Calculated properties

GGA-PBEsol gives a sheet of HgGeBr3Cl3 a formation energy of -0.70 eV per atom.
LDA predicts that In₄Ga₂P₃As₃ [#8] (remark: doubtful: it includes the strain energy of another functional's geometry) has a formation energy of -0.23 eV per atom.
RPBE gives Sc₃Ta₃Al₂N₂ (scandium tantalum aluminum nitride) [#38] (remark: doubtful: it includes the strain energy of another functional's geometry) a formation energy of -0.77 eV per atom.
PET-OMat-S (machine-learned potential) predicts that NaLiGaH2 [I4mm] has a formation energy of -0.16 eV per atom.
GGA-PBE gives beta-Ge₃N₄ (remark: doubtful) a formation energy of 0.01 eV per atom. In experiments on Ge3N4 (phase not stated), the formation enthalpy is -61.9 kJ/mol, or -0.0917 eV/atom (298 K).
SevenNet-l3i5 (machine-learned potential) gives Be2LaScO5 [Cc] a formation energy of -3.07 eV per atom.
r²SCAN predicts that tetragonal WSi2 [I4/mmm] (remark: doubtful: it includes the strain energy of another functional's geometry) has a formation energy of -0.30 eV per atom. Experimentally, it has a formation enthalpy of -92 kJ/mol, or -0.318 eV/atom (MoSi2-type, C11b, 298 K).
PET-OMat-S+D3(BJ) (machine-learned potential) gives In₄Al₂Se₃S₃ [#8] a formation energy of -0.59 eV per atom.